Simulation summary

β-scandium oxyhydroxide by r²SCAN → max. k_t² 4.2 %, maximum longitudinal piezoelectric strain coefficient 4.7 pC/N, e_33,max 1.17 C m⁻², highest e31,f of a substrate-clamped film 0.45 C m⁻², maximum piezoelectric voltage constant g_33 35.1 mV m/N, (e31,f²/ε)_max 1.5 GPa
Zn3Mo4S8Cl6 (P312, trigonal) by r2SCAN+rVV10 with independent particles and HSE06's gap → electronic contribution to the relative permittivity at the independent-particle level 7.40, variation of the optical absorption onset with polarisation 1.08 eV, theoretical maximum solar cell efficiency for a film 500 nm thick 16.8 %, optical absorption coefficient α at 589 nm 0.00 per μm